HSE06 on r²SCAN geometries predicts that an O atom (bonded to 1 In and 2 Ga; 3.40 Å from the defect) at an O vacancy (charge +2; the missing O was bonded to 1 In and 2 Ga; nearest metals Ga at 2.0 Å, Ga at 2.1 Å, In at 2.2 Å, Ga at 3.3 Å and Ga at 3.5 Å) in amorphous oxide of In and Ga in the atomic ratio 1:2 (remark: such values missed their lab check; a learned potential made the glass) has an oxygen-17 quadrupolar coupling C_Q of 5.96 MHz.

DD-PBE0 on HSE06 geometries predicts that Ir on Ti's site in rutile TiO2 (P42/mnm) (charge 0, spin 1/2, about C2h symmetry, nucleus: O with 1 Ir at 1.96 Å and 2 Ti at 1.97 to 1.98 Å, 1.96 Å from the atom with the most spin, mean of 2 alike) has a ¹⁷O Fermi contact term of -2.66 MHz, an electron–nuclear dipolar coupling constant T for ¹⁷O (A∥ = A_iso + 2T) of -12.6 MHz, a nuclear quadrupole coupling constant of ¹⁷O of -4.32 MHz and a N↑ − N↓ in the atom's Voronoi cell of 0.080 electrons.

BEEF-vdW on rev-vdW-DF2 geometries gives an ordered monolayer of the sulfonic acid C10H5F17O3S (R-SO3H → RSO3* + ½ H2, R = 1H,1H,2H,2H-perfluorodecyl) on clean aluminum (111) surface (molecules packed at 2.42 per nm², 1 to a cell) (remark: not checked against measurements; a thicker slab binds a little more weakly) a ΔE_rxn per molecule (vs uncoated surface + gas, negative if favourable) of -2.62 eV.

r²SCAN-D4/SMD//B3LYP-D4 with 12 explicit outer waters predicts that the aqueous equilibrium [Hg(CH3N5)(OH)(H2O)2]⁺ + CH2N5⁻ ⇌ [Hg(CH2N5)2(H2O)3] (ligand, in any protonation state: 5-aminotetrazolate) (remark: the same calculation in ωB97M-V/SMD missed its lab check; the method's mean absolute error on like measurements is 2.9 log units) has a log K for binding at 25 °C of 7.8.